ωB97X-D3(BJ) run on gaseous BCl2(hfac)⁻, doublet, anion of: dichloro(hexafluoroacetylacetonato)borane finished: shortest center-to-ligand B-Cl distance = 1.846 Å, largest B–Cl separation between centre and ligand = 1.887 Å, distance between the central B atom and a coordinating O atom = 1.469 Å, Cl–B–Cl angle = 111 °, smallest Cl–B–O bond angle = 108 °, ∠(Cl–B–O)_max = 109 °